First-principles data

We ran r²SCAN on KTeOF3 (P42/n) and found that its percentage of the positive CTE contribution offset by negative-Grüneisen modes at 300 K (r2SCAN) is 1 % and its E·⟨αL⟩² (⟨αL⟩ from r2SCAN at T = 300 K) is 32.6 J/(m³ K²). We ran r2SCAN+rVV10 on Ag1 Li1 Te1 (#129) and found that its percentage of the positive CTE contribution offset by negative-Grüneisen modes at 300 K (r2SCAN) is 0.0 %.